## orthorhombic Sc4TlSe3 (201) surface (Cmmm, No. 65)
r²SCAN results
surface energy per unit area: 0.6 J m-2

## rhombohedral magnesium hafnate (MgHfO3) (R3c, No. 161), (11-20) surface
r2SCAN+rVV10 results
ionization potential (IP): 6.8 eV

## cubic CdZr3 (Pm-3m, No. 221), without spin polarization
r2SCAN+rVV10 results
cell volume per atom: 22 Å3/atom

## Ag16Al15BSe8S24 (P1)
r2SCANh results
cell volume per atom: 22 Å3/atom

## orthorhombic RhAcSr (Pmmn, No. 59)
r²SCAN results
ΔHf: -0.5 eV/atom

## B2 BePd (Pm-3m, No. 221), neutral V_Pd
r2SCAN with the RPA's correction results
V_Pd formation energy (RPA-corrected): 2.21 eV

## triclinic NaSb5O8 (001) surface (P-1, No. 2)
r²SCAN results
remark: on (001), nearest to O and Sb
r2SCAN activation energy for H2 dissociation from the gas phase: 0.753 eV
r2SCAN transition-state energy for H2 dissociation: 0.75 eV

## MoIr3 (Pm-3m), (111) surface
r²SCAN results
surface energy per unit area: 2.5 J m-2

## cubic GaNi3 (Pm-3m, No. 221)
r²SCAN results
ΔHf: -0.3 eV/atom

## monoclinic SnHf3O8 (P2, No. 3)
r²SCAN results
optical dielectric constant: 4.32
frequency of the lowest-lying optic mode at the zone centre: 109 cm⁻¹
highest Γ-point phonon frequency including LO–TO splitting: 775 cm⁻¹

## trigonal Nb2Mg4O9 (P-3c1, No. 165)
r²SCAN results
energy of the self-trapped electron level below the conduction band edge: 1.69 eV
electron self-trapping energy: 0.58 eV
E_CBM − E_level for an electron self-trapped on niobium: 1.69 eV

## tetragonal AlSc2H2 (101) surface (I4/mmm, No. 139)
r²SCAN results
E_vac − EF: 3.7 eV